r2SCAN+rVV10 run on Mg1 S1 Se1 Zn1 (space group P3m1) finished: net moment = 0.00 μB per atom
an optimally tuned hybrid with spin-orbit coupling run on H1 I1 S1 Sr1 (space group P6₃mc) finished: theoretical band gap = 6.16 eV
r2SCAN run on SrPd4P2 (space group P42/mnm), (201) surface finished: surface energy = 1.06 J/m²
r2SCAN+D4 run on Hg2 Tb1 (space group P6/mmm) finished: bulk modulus = 77 GPa
r2SCANh run on F6 In2 Mn1 (space group P1̄) (remark: the magnetic order is undecided) finished: net moment = 0.00 μB per atom
r2SCAN run on La5 O12 Pt2 (space group C2/m) finished: bulk modulus = 137 GPa
r2SCAN run on Dy3 S7 Sc2 (space group C2/m) finished: density = 5.25 g/cm³, energy above competing phases = 7 meV/atom, states at Fermi level = 0.11 per eV per atom
r2SCAN run on C4 N3 Ti8 (space group C2/m) finished: spin polarisation of the current, negative for the minority spin = 0.00 %, lowest plasma frequency of any direction = 3.31 eV, highest plasma frequency of any direction = 3.85 eV, resistivity times mean free path = 17.7 10⁻¹⁶ Ω m², resistivity times mean free path, along the best axis = 15.9 10⁻¹⁶ Ω m², resistivity times mean free path, along the worst axis = 19.4 10⁻¹⁶ Ω m²
r2SCAN+rVV10 run on kyanite (Al₂SiO₅) finished: shear modulus = 136 GPa, Young's modulus = 331 GPa [experimental value: shear modulus 96.6 GPa (kyanite, 298 K); Al2SiO5 (sillimanite, Pnma): Young's modulus 235.9 GPa]
anisotropic Eliashberg theory in r2SCAN run on Ir1 Ni1 Si1 (space group F4̄3m) finished: superconducting temperature by anisotropic Eliashberg theory in r2SCAN = 0.0 K
HSE06 run on AgRhS2 (space group P21/m) finished: theoretical band gap = 1.64 eV
r2SCAN run on PrIr3Be2 (space group P6/mmm) finished: width of the hyperbolic range of photon energy = 0.00 eV, chroma C* = 11, lightness L* = 86, redness a* = 2, yellowness b* = 11, least plasma energy over polarisations = 4.13 eV